Formula; Symmetry; Method; Result
(101)-oriented intermetallic ScIr2In surface; P4/mmm, no. 123; r2SCAN; electron work function 4.21 eV
(10-1)-oriented monoclinic MnO6V2 surface; -; r2SCAN+U; "adsorption energy E_ads of H2O on a surface metal or metalloid cation -0.78 eV; adsorption energy E_ads of CO on a surface metal or metalloid cation -0.35 eV; relative energy of adsorption ΔEad(CO) − ΔEad(H2O) at a surface metal or metalloid ion 0.43 eV"